Computed values

Crystal & Symmetry & Case & Functional & Remark & Result \\
\hline
wurtzite aluminium nitride & - & nitrogen–hafnium complex (N$_{\mathrm{i}}$–Hf$_{\mathrm{Al}}$), charge 0 & r2SCAN & - & average Bader charge of 2 N atoms 3.8 Å from the defect center -2.38 e; Bader charge of one Al atom 3.8 Å from the defect center 2.40 e; Bader charge of one N atom 3.9 Å from the defect center -2.40 e; Bader charge of one Al atom 5.8 Å from the defect center 2.40 e \\
Ce:MgZnO$_2$ (Pmc2₁) at [Ce] = 6.6×10²⁰ cm⁻³, i.e. 3.12% of the Zn sites & - & ordered alloy, periodic array of neutral dopants, at the undoped r2SCAN lattice, no spin-orbit coupling & TASK on r2SCAN geometries & not checked against measurements & Fermi velocity relative to that of the undoped band, corrected for supercell zone folding 0.91; spectral weight of the band crossing E$_F$ after unfolding 84 %; site-projected band weight on Ce (Fermi surface) 14 %; replaced-atom character of the undoped band at the Fermi surface 1.1 % \\
tetragonal Au2 In1 Lu2 & P4/mbm & (111) top surface, current along [10-1], single crystal with fully diffuse surfaces & RPBE + a Boltzmann size-effect model & not checked against measurements; its bulk resistivity comes from a calculation that missed its lab check; the phonons aren't converged; the lattice has imaginary phonons at 295 K in one or more functionals & electrical resistivity at T = 295 K for a square cross-section interconnect line with 5 nm width 97.9 μΩ cm; electrical resistivity at T = 295 K for a square cross-section interconnect line with 10 nm width 72.2 μΩ cm; electrical resistivity at T = 295 K for a square cross-section interconnect line with 20 nm width 60.1 μΩ cm \\
CoH(PF$_3$)$_4$* + H* → Co(PF$_3$)$_4$* + H$_2$* on Co/Si-terminated CoSi(100) with 10.2 H/nm² precoverage & - & 1.56 nm² cell & r2SCAN+rVV10//rev-vdW-DF2 & the same calculation in rev-vdW-DF2 missed its lab check on clean surfaces' barriers; the slab's lower magnetic state isn't used & activation energy E$_a$ (reference: reactants adsorbed separately) 0.67 eV \\
intermediate complex in the ligand exchange Mo(CH$_3$)$_2$Cl$_2$ + Al(CH$_3$)$_3$ → Mo(CH$_3$)$_3$Cl + Al(CH$_3$)$_2$Cl in the gas phase & - & triplet, with both the old and the new bonds & PW6B95-D3(BJ)//ωB97X-D3(BJ) & not checked against measurements & enthalpy change from the free reactants at 298 K -82.2 kJ mol⁻¹ \\
Ga vacancy near the interface of coherently strained In$_{0.5}$Ga$_{0.5}$As on InP(001) & - & 8.1 Å into the In0.5Ga0.5As from interface 1, at a site bonded to 4 As & HISS & one site in one model; the defect moves or rebonds away from this site; a broken-symmetry spin state; the same calculation in HSE06 missed its lab check & effective correlation energy U_eff at charge state -1 -0.18 eV \\
Ru(H$_2$PO$_4$)$_2$(H$_2$O)$_4$+ + H$_2$PO$_4$- = Ru(H$_2$PO$_4$)$_3$(H$_2$O)$_3$ + H$_2$O (aqueous) & - & ligand, in any protonation state: phosphate & PBE0-D3(BJ)/SMD//B3LYP-D4 with no outer waters & the same calculation in ωB97M-V/SMD missed its lab check; the method's mean absolute error on like measurements is 10.0 log units & common logarithm of the equilibrium binding constant at 25 °C 8.1 \\
indium gallium oxide (amorphous, 2 In per 1 Ga) & - & O atom (bonded to 2 In and 2 Ga; 3.83 Å from the defect) at an O vacancy holding one H (charge -1; as H on metal; the missing O was bonded to 1 In and 2 Ga; nearest metals In at 1.7 Å, Ga at 1.9 Å, Ga at 2.4 Å, In at 3.2 Å and Ga at 3.4 Å) & LAK on r2SCAN geometries & such values missed their lab check; a learned potential made the glass; it may ionize in a larger cell; metals trap two of the electrons, and in HSE06 such forms are almost never as stable as charge +1 & ¹⁷O C_Q 0.89 MHz \\
CH$_3$C(CH$_3$)NCHCH$_2$(ads) → CH$_3$C(CH$_3$)NCHCH(ads) + H(ads) on Al-terminated Ni$_2$Al$_3$(10$\bar{1}$1) & - & - & harmonic transition-state theory on rev-vdW-DF2 & this method missed its lab check on barriers & log10 k$_f$(200 °C) in s⁻¹ 1.3; log10 k$_f$(300 °C) in s⁻¹ 3.4; log10 k$_f$(400 °C) in s⁻¹ 4.9; log10 of the reverse rate constant in s⁻¹ at 300 °C, per site at unit coverages 4.3; log₁₀ of the surface reaction probability per collision from the gas phase at 300 °C 0.0 \\
cubic nickel disilicide & Fm$\bar{3}$m & randomly distributed substitutional F on Si sites, 2.9 per 100 lattice sites, or 4% of the Si sites & r2SCAN on PBEsol geometries & many defects may have changed form on relaxing; not fully relaxed & N(E$_F$) 0.24 states/(eV atom) \\
amorphous SiO$_2$ surface with 4.1 OH groups per nm² & - & those unreacted O-H bonds that were held in place (2 per cell) around the step O-H* + O-Hf(C5H5)(NMe2)2* → (O)2Hf(C5H5)(NMe2)* + HNMe2 (earlier: HfCp(NMe2)3 binds at O-H and loses NMe2 as HNMe2), 1.5 nm² cell & finite-field PBEsol & not checked against measurements; one small patch, and a learned potential made the glass; the product may have lower forms; each bond is taken as a local mode & combined infrared band strength of their stretches following the step, for polarisation normal to the surface 29 km/mol \\
gallium zinc oxide (amorphous, 1 Ga per 5 Zn) & - & Zn atom (bonded to 4 O at 1.96 to 2.09 Å), defect-free, quenched sample 7 & r2SCAN & such values missed their lab check; a learned potential made the glass & ⁶⁷Zn NQCC (C_Q) 18.4 MHz; EFG asymmetry parameter η 0.15 \\
alpha-aluminum(III) oxide & R$\bar{3}$c & iron interstitial defect (Fe$_{\mathrm{i}}$), charge +3, 1 unpaired electron, no free-carrier scattering, 1e20 defects/cm³ & PBEsol (partly with r2SCAN force constants) + T-matrix and Boltzmann transport & the same calculation in r2SCAN missed its lab check on dopants that give free carriers; the defect's scattering is probably a little low; leaves out scattering by the defect's spin or reorientation; sensitive to a small gap between the defect's levels & average rate of phonon scattering by defects at 2 THz from bond-stiffness changes alone 2.8 ns⁻¹; average rate of phonon scattering by defects at 3 THz from bond-stiffness changes alone 15 ns⁻¹; average rate of phonon scattering by defects at 4 THz from bond-stiffness changes alone 46 ns⁻¹; average rate of phonon scattering by defects at 6 THz from bond-stiffness changes alone 220 ns⁻¹; average rate of phonon scattering by defects at 8 THz from bond-stiffness changes alone 220 ns⁻¹; average rate of phonon scattering by defects at 12 THz from bond-stiffness changes alone 240 ns⁻¹ \\
parallel bilayer of CdI2-type ZnBr2 on SnS2 midway between AbC AbC and AbC BcA stacking & - & sites lettered from the bottom, anions in capitals, strained to a common lattice & LDA & not checked against measurements & interlayer sliding energy measured from the AbC AbC registry 16.52 meV per unit cell; interlayer spacing d (between the facing atomic planes) 3.157 Å; electrostatic potential of the top vacuum region relative to the bottom one 119.2 mV \\
H-capped Si$_{0.5}$Ge$_{0.5}$(100)-(2×1) surface (one H per dimer atom) in which 0.8 H per nm² have been exchanged for Cl & - & recoil ejection of SiCl from the surface, kick along the outward normal to the group SiCl as a whole, which has 3 Si-Ge bonds to the surface and whose Si lies 1.94 Å below the highest atom, 1.22 nm² cell at 0 K & r2SCAN & Bader's method divides the host's own bonds unreliably & Bader effective charge of the struck silicon atom before momentum transfer 0.93 e; mean partial charge from Bader analysis on the germanium attached to it before momentum transfer -0.12 e \\
(0001) face of bare rhenium & - & ordered monolayer of the amine C6H7N (R-NH2 → RNH2*, R = phenyl), 5.08 molecules per nm², 2 per cell & optB88-vdW on rev-vdW-DF2 geometries & not checked against measurements; noisy by about 0.05 eV & substrate workfunction (WF) before SAM deposition 5.25 eV \\
regular Si-Si bond with an added H atom near the SiO$_2$/Si$_{0.5}$Ge$_{0.5}$(001) interface, Si$_{0.5}$Ge$_{0.5}$ strained to Si & - & 1.6 Å into the Si0.5Ge0.5 from interface 1 & r2SCAN & one site in one model; its depth differs with its charge; the same calculation in HSE06 missed its lab check & thermodynamic charge transition level ε(+1/-1) referenced to the Si$_{0.5}$Ge$_{0.5}$ valence band maximum 0.13 eV \\
4H-SiC & P63mc & Al on Si's site next to Si on C's site, 4H polytype, charge 0, spin 1/2, on the quasi-cubic site of C and the quasi-cubic site of Si, about C3v symmetry, nucleus: Si with 4 C at 1.90 Å, 3.2 Å from the atom with the most spin & r2SCAN on HSE06 geometries & - & Voronoi spin population of the atom 0.003 electrons \\
Zn at the coincidence interface of Rh(111) with Ta-terminated WC-type TaN(0001) & - & substituting for Rh 3.3 Å from the interface plane, one solute atom per 1.00 nm², matched at 16:13 surface cells, rotated by 13.9°, TaN strained by 1.5% and 1.5% & r2SCAN & not checked against measurements; an idealized interface, with no sites tried inside the TaN & energy of the segregated solute minus that of the solute on a substitutional site in bulk Rh -0.11 eV \\
the transition state of the gas-phase insertion Si(CH3)4 + SiF2 → CH3Si(CH3)2SiF2CH3 & - & singlet path & ωB97X-D3(BJ) & - & length of the Si-C bond being cleaved 2.28 Å; Mayer bond order of the scissile silicon–carbon bond 0.44; length of the forming Si–Si bond 2.37 Å; Mayer bond order of the forming Si-Si bond 0.85; forming Si–C bond length 2.10 Å; Mayer bond order between the bond-forming Si and C atoms 0.69 \\
WOCl$_4$* dissociation into WCl$_4$* and O* on the Si-terminated (112) surface of tetragonal WSi$_2$ with 6.4 preadsorbed Cl atoms per nm² & - & 1.24 nm² cell & rev-vdW-DF2 & this method missed its lab check on clean surfaces' barriers; the layer has a lower arrangement that the search missed; the saddle has no imaginary mode on a rigid slab; the surface itself rearranges; the layer rearranges into a higher form than its reference, and a lower one may exist; may include a further rebuilding of the surface; DFT didn't follow the whole path; the saddle is mainly another motion than the bond's breaking & transition-state energy relative to the gas-phase reactant 0.95 eV \\
first transition state in the aqueous cleavage of the Si-N bond of SiCl(OH)2-NHSiH3 (a cluster model of nitride with leftover Cl) by HF2⁻ & - & 3 further explicit waters, etchant at 1 mol/L, associative path; at this point: Si-F forms & ωB97M-V/SMD//B3LYP-D4 & - & Wiberg bond index (WBI) for the Si-N bond to the departing group 0.57; IAO partial charge of the central Si 1.74 e; leaving N atom charge (IAO) -0.97 e; Wiberg bond order (WBO) of the forming silicon–fluorine bond 0.16 \\
As_Ga in the vicinity of the Al$_2$O$_3$/In$_{0.5}$Ga$_{0.5}$As(001) (As-terminated) interface & - & 5.4 Å into the In0.5Ga0.5As from interface 2, the lower As-terminated (001) face of In0.5Ga0.5As against Al2O3, at a site bonded to 4 As & HISS & one site in one model; a metastable level in HSE06; not converged with the cell's size; the same calculation in HSE06 missed its lab check & thermodynamic charge transition level ε(-1/-2) referenced to the In$_{0.5}$Ga$_{0.5}$As valence band maximum 0.83 eV \\
cubic yttrium sesquioxide & Ia$\bar{3}$ & vacancy–nitrogen complex (v$_{\mathrm{O}}$–N$_{\mathrm{O}}$), charge +2, spin 1/2, about C1 symmetry, nucleus: O with 4 Y at 2.21 to 2.34 Å, 3.28 Å from the atom with the most spin & PBEsol on HSE06 geometries & - & Fermi contact hyperfine coupling a$_{iso}$ of ¹⁷O -1.47 MHz; axial component of the ¹⁷O hyperfine tensor, (A∥ − A$_{iso}$)/2 -2.76 MHz; electric quadrupole interaction constant eQV_zz/h of O-17 -0.91 MHz; Voronoi spin population of the atom 0.017 electrons \\
TaN & Fm-3m & free-standing 0.78 nm diameter [110] nanowire, 14 atoms per repeat, as Ta7N7 & RPBE on rescaled r2SCAN geometries & not checked against measurements & excess energy with respect to bulk at 0 K 0.554 eV atom⁻¹; energy relative to bulk, normalised to the nominal surface area (T = 0 K) 1.60 J/m2 \\
amorphous indium gallium zinc oxide with an atomic ratio of In:Ga:Zn = 2:3:1 & - & Ga atom (bonded to 4 O; 2.55 Å from the defect) at interstitial H (charge -1; as a hydroxyl; nearest metals Zn at 2.3 Å, Zn at 2.4 Å, Ga at 2.5 Å, Ga at 2.6 Å and Zn at 2.7 Å) & r2SCAN & not checked against measurements; a learned potential made the glass; metals trap two of the electrons, and in HSE06 such forms are almost never as stable as charge +1; without the cell's charged background, about 0.2 eV higher per unit of positive charge; with the core hole its sign may differ & Ga 1s binding energy shift in the initial-state approximation, relative to the Ga mean in the pristine film -0.14 eV; defect-induced initial-state shift in the Ga 1s binding energy of the same atom -0.03 eV \\
gallium zinc oxide (amorphous, 2 Ga per 1 Zn) & - & O atom (bonded to 2 Ga and 1 Zn; 3.70 Å from the defect) at an O vacancy (charge 0; the missing O was bonded to 3 Ga; nearest metals Ga at 1.6 Å, Ga at 1.7 Å, Zn at 3.4 Å, Zn at 3.4 Å and Ga at 3.5 Å) & r2SCAN & such values missed their lab check; a learned potential made the glass; includes a lasting rearrangement of the glass & ¹⁷O C_Q 5.93 MHz; EFG asymmetry parameter η 0.41 \\
surface reaction OC(O)CHC(O)O(ads) + O(ads) → OC(O)CC(O)O(ads) + OH(ads) on Pt(111) & - & - & non-spin-polarized r2SCAN+rVV10//rev-vdW-DF2 & the same calculation in rev-vdW-DF2 missed its lab check; these minima needn't be the lowest & forward barrier height from the neighbouring reactant-side minimum to the transition state 1.084 eV; reverse E$_a$ from the product-side minimum next to the TS 1.404 eV \\
elementary step W((CH$_3$)$_3$CN)(ads) → W(ads) + (CH$_3$)$_3$CN(ads) on the W(110) surface & - & - & RPBE//rev-vdW-DF2 & a bond is so stretched that an adsorbate may be little more than its pieces; a ligand is bound by another atom than usual & E$_{TS}$ − E$_{IS}$, with the adsorbed reactant as initial state 0.71 eV \\
gallium zinc oxide (amorphous, 1 Ga per 1 Zn) & - & Zn atom (bonded to 5 O; 3.32 Å from the defect) at interstitial H (charge -1; as a hydroxyl; nearest metals Zn at 2.5 Å, Zn at 2.6 Å, Zn at 3.0 Å, Ga at 3.0 Å and Zn at 3.2 Å) & HSE06 on r2SCAN geometries & such values missed their lab check; a learned potential made the glass; metals trap two of the electrons & ⁶⁷Zn NQCC (C_Q) 11.9 MHz \\
β-Si3N4(0001) with 6.0 NH2 and 6.0 NH per nm² & - & band of the bend of CH bonded to two C and Ru (mixed with the C-C stretch of CH2 bonded to two C; the 7th highest in wavenumber of 7 such; 3 modes per cell) at the reacting site after the step Ru(chd)(CO)3 → Ru(chd)(CO)2* + CO (chd = 1,3-cyclohexadiene), 1.5 nm² cell & r2SCAN+rVV10 & such values missed their lab check in r2SCAN+rVV10; the product may have lower forms & mean harmonic wavenumber weighted by IR intensity 855 cm⁻¹; vibrational wavenumber in the harmonic approximation with hydrogen exchanged for deuterium 691 cm⁻¹ \\
β-gallium sesquioxide & C2/m & zinc–chlorine complex (Zn$_{\mathrm{Ga}}$–Cl$_{\mathrm{O}}$), in its lowest form at each charge & HSE06 & the supercell may bias an open shell's anisotropy; a charge isn't stable at this strain; not checked against measurements & (+1/0) charge transition level above the VBM at -2% biaxial strain in the (001) plane 0.395 eV \\